DFT results

Task: estimate the r2SCAN result for the (10-11) surface of Nb7Fe6 (space group R-3m) (8.4 Å film).
Answer: surface energy 2.7 J/m²

Task: estimate the PBEsol result for LuBiO₄ (space group No. 15).
Answer: bulk modulus 144 GPa

Task: estimate the LDA result for the V_Al× defect (site 3 of 4) in Al₆PAs₅ (space group No. 8) (36-atom cell) (remark: doubtful).
Answer: net spin moment of the cell 0.000 μB and largest spin moment on one atom 0.000 μB

Q: What does r2SCAN give for Ru₂CoNi₂Al₅ (110) (space group No. 123) (6.2 Å film)?
A: The surface energy is 2.1 J/m².

Q: What does r2SCAN give for Rh₃Cu₂Ag₂ (space group No. 63)?
A: The magnetic moment is 0.1 μB per atom.

Q: What does vdW-DF-C09 give for a 2D sheet of ZrTaSnSe₆ (space group No. 8) (1 layer) (remark: doubtful: it includes the strain energy of another functional's geometry)?
A: The formation energy is -0.7 eV per atom.

Q: What does LDA give for the V_Te× defect (next to 3 Hf) in a sheet of Hf₂NbTe₆ (27-atom cell, from the pure elements) (remark: doubtful: it includes the strain energy of another functional's geometry)?
A: The formation energy is 2.2 eV.

Task: estimate the PBEsol result for ScAl2B3N6 (space group P31m).
Answer: static dielectric constant 15

Task: estimate the SG4 result for YBiO2Se (space group Cmcm).
Answer: hole mass (harmonic mean over directions) 0.563 m_e and energy of mixing from Bi2O2Se and Y2O2Se in the I4/mmm structure 15.48 meV/atom

Q: What does HSE06 give for a neutral Si-on-N antisite (site 1 of 2) in Hf4SiN3 (space group P63/mmc) (64-atom cell)?
A: The density of states within about 0.4 eV of the Fermi level is 0.272 states/eV per atom.

Task: estimate the PET-OMAD-S (machine-learned potential) result for the N_C defect (next to 6 Hf) in Hf₂Ta₄C₅ (space group No. 12) (1 in 15).
Answer: substitution energy -2.0 eV

Q: What does rev-vdW-DF2 give for La₂IrRhB₂N₂ (001) (space group No. 115) (15.0 Å film)?
A: The density of states within about 0.2 eV of the Fermi level is 0.256 states/eV per atom.